At the r2SCAN+rVV10 level, Cs2LuAuI6 (Fm-3m) shows an effective hole mass mh* along the direction of largest mass of 0.62 m_e, an energy separation to the next band at the valence band maximum of 0.00 eV, a smallest splitting between the lowest and next conduction bands near the conduction band minimum of 1.99 eV and a closest approach in energy of the top valence band to the next lower band around the VBM of 0.00 eV.
According to r2SCAN meta-GGA, SrAlSiH (P3m1) has an effective hole mass mh* along the direction of largest mass of 0.72 m_e, an energy separation to the next band at the valence band maximum of 0.19 eV, a smallest splitting between the lowest and next conduction bands near the conduction band minimum of 1.40 eV, a closest approach in energy of the top valence band to the next lower band around the VBM of 0.13 eV and a heavier-carrier mean m* of 0.69 m_e.